Calculated properties

Formula & System & Method & Remark & Result \\
\hline
reaction Al(CH3)2(Cp)* → Al(CH3)(Cp)* + CH3* on Al/Co-terminated CoAl(110) & - & r²SCAN+rVV10//rev-vdW-DF2 & this method puts whole depositions too far uphill; the slab's lower magnetic state isn't used & reaction energy for separately adsorbed reactants and products -1.51 eV \\
clean InN(11-20) & reaction Mg (adatom) + In (top layer) → Mg (top layer) + In (adatom) (an adatom's exchange into the top layer), 1.40 nm² cell & r²SCAN+rVV10 & not checked against measurements & energy of the products relative to the reactants -1.17 eV \\
Rh(CH2CHCH2)(CH2CHCH)(ads) → Rh(CH2CHCH2)(ads) + CH2CHCH(ads) on Rh(211) & - & RPBE//rev-vdW-DF2 & this method puts whole depositions too far uphill & reaction energy for separately adsorbed reactants and products -0.07 eV \\
Zr2Al2O7 glass & reaction Al-O + H2O → Al-OH + H-O of one molecule with one Al-O bond, at one 1.79 Å bond picked for a low product, with the attacked Al bonded to 4 O, and the leaving O to 2 Al and 1 Zr at angles of 112° and 135° to the bond & PBE0-D3(BJ) on r²SCAN+rVV10 geometries & the same calculation in r2SCAN+rVV10 missed its lab check on reaction energies; a learned potential made the glass; other bonds change too; the search is unsure in glasses with a metal; the molecule falls apart with no barrier; the attacked bond doesn't fully break & reaction energy relative to the gas-phase molecule and the pristine glass (negative = exothermic) -0.94 eV \\